DFT results

Compound	Symmetry	Case	Method	Result
V$_2$WC$_3$	P-62c, No. 190	lattice fixed to that of V$_2$WN$_3$	PBE	density of states within about 0.4 eV of the Fermi level 0.716 states/eV per atom
Ti4CoAl7	Imm2	-4.5% biaxial strain in the (001) plane	PBE+rVV10L	density of states within about 0.4 eV of the Fermi level 0.565 states/eV per atom
FeCo$_3$	P-3m1, No. 164	P-3m1 site ordering, fraction of unlike pairs = 25%	r²SCAN	density of states within about 0.4 eV of the Fermi level 0.820 states/eV per atom; spin polarisation near the Fermi level -68.83 %; largest spin moment on one atom 2.779 μB
Sn$_5$SbAs$_6$	Cm, No. 8	-1% (100) biaxial strain	PBE+D3(BJ)	density of states within about 0.4 eV of the Fermi level 0.391 states/eV per atom